Calculations on an ordered monolayer of the phosphonic acid C4H11O3P (R-PO(OH)2 → RPO3H* + ½ H2, R = butyl) on bare TiC(100) (3.06 molecules per nm², 2 per cell) with rev-vdW-DF2 (remark: this kind of calculation missed its lab check; such tilts were far too large) yield a tail tilt ⟨θ⟩ from the surface normal of 70 degrees.
With HSE, we obtain for a pair made of a F substitutional on O and a Li substitutional on Ga in β-Ga2O3 (C2/m) (charge 0, spin 1/2, on the Ga site with 4 O at a mean 1.84 Å and the O site with 3 Ga at a mean 1.91 Å, about C1 symmetry, nucleus: Ga with 4 O at 1.83 to 1.86 Å, 3.33 Å from the atom with the most spin) a ⁶⁹Ga quadrupole coupling constant of 16.0 MHz, an EFG asymmetry parameter η of 0.89, a spin density integrated over the atom's Voronoi cell of -0.002 electrons, a local s-channel spin population (PAW-sphere projection) of -0.001 electrons and a l = 1 component of the spin population in the atom's PAW sphere of -0.001 electrons.
Calculations on 4H-SiC(000-1) with one H per top C atom, after an uptake of 4.1 HCl nm⁻² (0.98 nm² surface cell) with r2SCAN+rVV10 (remark: a rebuilt layer, which a real surface needn't reach; on the hexagonally stacked one of this polytype's two terraces) yield a mean net atomic charge (Bader) before modification, surface C that gains 1 added H neighbours of -2.54 e, an average Bader charge on surface C atoms with 1 added H, after surface modification of -1.82 e, a mean interatomic distance, prior to modification, along the C–Si back bonds that stay intact, for surface C binding 1 added H of 1.879 angstrom and an average length of the unbroken C–Si back bonds after surface modification, for surface C atoms with 1 added H attached of 1.867 angstrom.
Calculations on O vacancy near the amorphous Al2O3/amorphous SiO2 interface (0.9 Å into the amorphous SiO2 from interface 1, total charge 0, reaction: Si-Si + H2O → Si-OH + H-Si) with RPBE (remark: one path at one site in one model; an end point may not be fully relaxed; the path dips below its end; the products have a lower arrangement; not checked against measurements) yield an EFS − E(site⁰) − E(H2O, gas) of 1.27 eV.